- SiO2 (amorphous, surface OH: 4.1 nm⁻²), band of the C-C stretch of CH bonded to two C and Hf (mixed with the skeletal bend at Hf bonded to five C, two N and O; the lower in wavenumber of 2 such; one mode per cell) at the reacting site before the step O-H* + O-Hf(C5H5)(NMe2)2* → (O)2Hf(C5H5)(NMe2)* + HNMe2 (earlier: HfCp(NMe2)3 binds at O-H and loses NMe2 as HNMe2), A_cell = 1.5 nm²: rev-vdW-DF2 (remark: one small patch, and a learned potential made the glass) average length of the stretching bonds 1.421 Å
- otherwise clean Si(001)-2×1, band of the Si-Si stretch of SiH bonded to Ge and two Si (mixed with the motion of the slab's own bonds; one mode per cell) at the reacting site after the step SiH2* → SiH* + H* (bridging neighbouring atoms of two dimers in one row (Si and Ge)), 2.4 nm² cell: GGA-PBEsol (remark: the product may have lower forms) average length of the stretching bonds 2.373 Å